DD-r2SCAN predicts that C on O's site next to Hf on Al's site in alpha-Al2O3 in R-3c (in its lowest form at each charge) (remark: the supercell may bias an open shell's anisotropy; not checked against measurements) has a biaxial strain coefficient of the formation energy, (001) plane, tensile strain positive, charge state q = 0 of -446 meV/%, a dE_f/dε for uniaxial stress ∥ [100] (ε > 0 in tension, q = 0, min. over orientations) of -158 meV/% and a maximum ∂E_form/∂ε over orientations, uniaxial tension along [100] with lateral relaxation, charge state 0 of -157 meV/%. DFT (r2SCAN) predicts that the complex formed by Ta substituting for Hf and Si substituting for Hf in monoclinic HfO2 (most stable geometry for each charge state) (remark: the supercell may bias an open shell's anisotropy; not checked against measurements) has a biaxial strain coefficient of the formation energy, (001) plane, tensile strain positive, charge state q = 0 of 101 meV/% and a strain coefficient of the formation energy for uniaxial stress along [100], tension positive, charge state q = 0 of -24 meV/%.